Calculated properties

We ran r2SCAN + T-matrix and Boltzmann transport on the point defect Ce(In) in rhombohedral GaInZnO4 [R3m] (ordered host, 1×10²⁰ defects per cm³ in charge state +1, excluding free-carrier scattering) (remark: this method missed its lab check on dopants that give free carriers; the defect's scattering is probably a little low; the real, disordered material conducts heat much less well) and found that its mean phonon-defect scattering rate from the force-constant change alone (0.5 THz) is 0.0095 ns⁻¹, its mean phonon-defect scattering rate from the force-constant change alone (1 THz) is 0.13 ns⁻¹, its mean phonon-defect scattering rate from the force-constant change alone (1.5 THz) is 0.67 ns⁻¹, its mean phonon-defect scattering rate from the force-constant change alone (2 THz) is 2.5 ns⁻¹, its mean phonon-defect scattering rate from the force-constant change alone (3 THz) is 33 ns⁻¹ and its mean phonon-defect scattering rate from the force-constant change alone (4 THz) is 36 ns⁻¹.